crystal & symmetry & theory & remark & energy relative to the fcc structure [meV/atom] \\
\hline
Ag & Im-3m & EAM (force field) & - & 32.90 \\
4H-Cu & P63/mmc & PET-MAD-S 1.6 (machine-learned potential) & - & 4.65 \\
hexagonal close-packed iridium & - & DFT (PBEsol) & doubtful: it includes the strain energy of another functional's geometry & 82.12 \\
hexagonal close-packed ruthenium & - & EAM (force field) & - & -152.2 \\
Al & Im-3m & DFT (PBEsol) & doubtful & 109.4 \\
Ca (calcium) & Im-3m & DFT-LDA & doubtful: it includes the strain energy of another functional's geometry & 10.93 \\
Au (gold) & I4/mmm & PET-MAD-S 1.6 (machine-learned potential) & - & 18.38 \\
bcc platinum & - & DFT (PBEsol) & doubtful: it includes the strain energy of another functional's geometry & 105.8 \\